Calculated properties

| Formula | Space group | Case | Functional | Remark | Result |
|---|---|---|---|---|---|
| wurtzite GaN | P63mc | Ca on Ga's site next to Mg on Ga's site, charge -1, spin 1/2, about Cs symmetry, nucleus: Ga with 4 N at 1.93 to 1.94 Å, 1.93 Å from the atom with the most spin, mean of 2 alike | hybrid DFT (HSE06) | - | quadrupole coupling eQVzz/h of ⁶⁹Ga 12.2 MHz; field-gradient asymmetry η 0.71; net spin on the atom (in its Voronoi cell) -0.007 electrons; net s spin on the atom (in its PAW sphere) -0.006 electrons; net p spin on the atom (in its PAW sphere) -0.013 electrons; net d spin on the atom (in its PAW sphere) 0.009 electrons |
| beta-Ga2O3 | C2/m, No. 12 | silver dopant on a gallium site, charge 0, spin 1, on the Ga site with 6 O at a mean 2.00 Å, about Cs symmetry, nucleus: Ga with 6 O at 1.93 to 2.09 Å, 3.13 Å from the atom with the most spin, mean of 2 alike | PBEsol on HSE06 geometries | - | quadrupole coupling eQVzz/h of ⁶⁹Ga 11.9 MHz; net spin on the atom (in its Voronoi cell) -0.002 electrons |
| InGaZnO4 | P2/m | Li on Zn's site next to Mg on Zn's site, Ga and Zn ordered in rows, charge 0, spin 1/2, about C1 symmetry, nucleus: Ga with 4 O at 1.84 to 1.88 Å, 2.65 Å from the atom with the most spin | hybrid DFT (HSE06) | - | quadrupole coupling eQVzz/h of ⁶⁹Ga 11.4 MHz; field-gradient asymmetry η 0.65; net spin on the atom (in its Voronoi cell) -0.004 electrons; net s spin on the atom (in its PAW sphere) -0.002 electrons; net p spin on the atom (in its PAW sphere) -0.004 electrons; net d spin on the atom (in its PAW sphere) 0.001 electrons |
| monoclinic ZrO2 | P21/c, No. 14 | complex of a gallium dopant on a zirconium site and a fluorine dopant on an oxygen site, charge -1, spin 1/2, on the O site with 3 Zr at a mean 2.09 Å, about C1 symmetry, nucleus: Ga with 3 O at 1.92 to 2.07 Å, part of the defect and with the most spin | PBEsol on HSE06 geometries | this charge is never the stable one | quadrupole coupling eQVzz/h of ⁶⁹Ga -19.7 MHz; net spin on the atom (in its Voronoi cell) 0.412 electrons |
| MgO | Fm-3m | B on Mg's site next to Ga on Mg's site, charge +1, spin 1/2, about Cs symmetry, nucleus: Ga with 6 O at 1.96 to 2.13 Å, part of the defect, 3.47 Å from the atom with the most spin | PBEsol on HSE06 geometries | this charge is never the stable one | quadrupole coupling eQVzz/h of ⁶⁹Ga -8.64 MHz; net spin on the atom (in its Voronoi cell) 0.005 electrons |
| rutile SnO2 | - | complex of an indium dopant on a tin site and a gallium dopant on a tin site, charge -1, spin 1/2, about Cs symmetry, nucleus: Ga with 6 O at 1.91 to 2.13 Å, part of the defect, 2.13 Å from the atom with the most spin | DD-PBE0 on HSE06 geometries | - | quadrupole coupling eQVzz/h of ⁶⁹Ga -8.92 MHz; net spin on the atom (in its Voronoi cell) -0.007 electrons |
| HfZrO4 | Pc, No. 7 | complex of a lanthanum dopant on a hafnium site and a gallium dopant on a hafnium site, polar orthorhombic phase, Hf and Zr in alternate (001) planes, charge -1, spin 1/2, about C1 symmetry, nucleus: Ga with 4 O at 1.88 to 1.93 Å, part of the defect, 2.81 Å from the atom with the most spin | PBEsol on HSE06 geometries | this charge is never the stable one | quadrupole coupling eQVzz/h of ⁶⁹Ga -30.5 MHz; net spin on the atom (in its Voronoi cell) -0.004 electrons |
| sapphire (Al2O3) | - | complex of hydrogen in an interstitial position and a gallium dopant on an aluminum site, charge 0, spin 1/2, about C3 symmetry, nucleus: Ga with 1 H at 1.86 Å and 6 O at 1.93 to 2.05 Å, part of the defect, 1.86 Å from the atom with the most spin | hybrid DFT (HSE06) | this charge is never the stable one | quadrupole coupling eQVzz/h of ⁶⁹Ga 0.79 MHz; net spin on the atom (in its Voronoi cell) 0.005 electrons; net s spin on the atom (in its PAW sphere) -0.006 electrons; net p spin on the atom (in its PAW sphere) 0.005 electrons; net d spin on the atom (in its PAW sphere) 0.016 electrons |
| 4H-SiC | P63mc, No. 186 | complex of a sulfur dopant on a carbon site and a gallium dopant on a silicon site, 4H polytype, charge 0, spin 1/2, on the hexagonal site of C and the hexagonal site of Si, about C1 symmetry, nucleus: Ga with 3 C at 1.94 to 1.95 Å and 1 S at 2.28 Å, part of the defect, 3.63 Å from the atom with the most spin | hybrid DFT (HSE06) | may not be the lowest state of this charge; the cell is far too small for this state; sensitive to the k-mesh | quadrupole coupling eQVzz/h of ⁶⁹Ga 69.9 MHz; field-gradient asymmetry η 0.05; net spin on the atom (in its Voronoi cell) 0.000 electrons |